At the r2SCAN level, LiPbI3 (space group P21/m) shows a high-frequency dielectric constant ε∞ (r2SCAN) of 4.64.